Task: estimate the SCAN result for Mo1 N1 Ti1(110) surface in I41md, tetragonal (7.4 Å thin film).
Answer: density of states N(E) averaged over approximately E_F ± 0.2 eV 0.745 states/eV per atom

Task: estimate the DFT (LDA) result for Cl6 Tl2 W1(111) surface in Fm-3m, cubic (11.6 Å thin film).
Answer: workfunction 4.70 eV

Task: estimate the DFT-PBEsol result for η-AuSn4(001) surface in Ccce, orthorhombic (9.8 Å thin film).
Answer: specific surface energy 0.58 J m-2

Task: estimate the DFT-PBE result for zinc-blende SiGe(110) surface (13.9-Å-thick slab passivated with hydrogen).
Answer: distance between the slab's top and bottom atomic planes, not counting H 11.83 Å and shortest distance between non-H atoms 2.410 Å